DFT results

| formula | symmetry | functional | result |
|---|---|---|---|
| YMgCo2Ni2 | Imm2 | r2SCAN | C44 62.8 GPa; C55 55.8 GPa; C66 37.3 GPa |
| Ca4RhBi | C2/c | r2SCAN | C44 13.7 GPa; C55 10.9 GPa; C66 4.6 GPa; C15 9.7 GPa; C25 1.2 GPa; C35 1.1 GPa |
| LaFe6Sn6 | P6/mmm | r2SCAN | C11 171 GPa; C12 60.1 GPa; C13 39.1 GPa; C33 236 GPa; C44 42.7 GPa |
| La2O2S | P63/mmc | r2SCAN | C11 166 GPa; C12 80.7 GPa; C13 65.8 GPa; C33 178 GPa; C44 50.9 GPa |
| Na5Sn2 | R-3m | r2SCAN | C11 47.8 GPa; C12 14.3 GPa; C13 0.7 GPa; C33 61.3 GPa; C44 7.6 GPa; C14 7.1 GPa |
| W3O8 | P2/c | r2SCAN+U | C46 -7.8 GPa |
| Sr2AuTe | Cmcm | r2SCAN+rVV10 | C11 63.2 GPa; C12 15.3 GPa; C13 34.8 GPa; C22 62.5 GPa; C23 18.7 GPa; C33 64.5 GPa |
| HfSbS | C2/m | r2SCAN | C46 3.0 GPa |
| MnAlCr4S8 | F-43m | r2SCAN | C11 128 GPa; C12 67.5 GPa; C44 47.0 GPa |
| Fe3GaB | C2/m | r2SCAN | C46 11.4 GPa |
| Ti3RhPt2 | P4/mmm | r2SCAN | C11 359 GPa; C12 97.4 GPa; C13 156 GPa; C33 336 GPa; C44 84.6 GPa; C66 45.5 GPa |
| C6H8AgBrN2 | P2_1/c | r2SCAN+rVV10 | C44 5.1 GPa; C55 11.6 GPa; C66 5.0 GPa; C15 -2.5 GPa; C25 -5.5 GPa; C35 -3.6 GPa |
| SrBi6O4(PO4)4 | P-1 | r2SCAN | C45 7.0 GPa; C46 3.7 GPa; C56 6.3 GPa |
| HfZrIrCu | F-43m | r2SCAN | C11 219 GPa; C12 148 GPa; C44 48.7 GPa |
| HoAu2 | I4/mmm | r2SCAN | C11 145 GPa; C12 94.7 GPa; C13 83.8 GPa; C33 222 GPa; C44 36.0 GPa; C66 76.1 GPa |
| Sr2GeSe2S2 | P2_1/m | r2SCAN+rVV10 | C44 20.6 GPa; C55 28.4 GPa; C66 12.5 GPa; C15 -12.2 GPa; C25 1.4 GPa; C35 8.1 GPa |